Computed values

1. thermal ALD of rhodium films on the Rh(211) substrate by sequential exposures to [Rh(acac)3] and SiH4, doses: 10 Pa for 2 s then 100 Pa for 10 s, with 5 s purges, acac: acetylacetonate: a mean-field microkinetic model on r2SCAN+rVV10//rev-vdW-DF2 (worse than guessing on published processes) (remark: this model missed its lab check; every site acts as a step edge in the model; the model has no sink for the precursor's carbon, so any that stays limits growth; saturation is unsure, as dense layers rebuild the surface; the slab's lower magnetic state isn't used; no growth of Rh, with solid Si favoured; that may be false, as this functional puts deposition too far uphill) net Rh growth per cycle (200 °C) 0.00 atoms/nm², net Rh growth per cycle (300 °C) 0.00 atoms/nm², net Rh growth per cycle (400 °C) 0.00 atoms/nm²